| Formula | Case | Functional | Remark | Homogeneous-switching coercive field from the path's steepest slope, forward [MV/cm] | Backward-switching intrinsic Ec, from the steepest gradient of the energy–polarization path [MV/cm] |
|---|---|---|---|---|---|
| Lu-substituted polar orthorhombic ZrO2 with Lu on 6.25% of cation sites and 1.56% of the O sites vacant to compensate it | (111) epitaxial film, biaxial strain of 0%, alloy modelled by one Zr30Lu2O63 SQS, spatially uniform switching where the spacer layers turn polar and the polar layers turn into spacers | r2SCAN meta-GGA | the same calculation in r2SCAN+rVV10 missed its lab check; real films switch at far lower fields | 8.0 | 6.9 |
| wurtzite AlN alloyed with Ga and Lu at 4.17% and 4.17% of the cation sites, respectively | cell relaxed to zero stress, single Al44Ga2Lu2N48 SQS, all units switched together via the layered hexagonal phase | DFT (PBEsol) | the same calculation in r2SCAN+rVV10 missed its lab check; real films switch at far lower fields | 26.6 | 27.0 |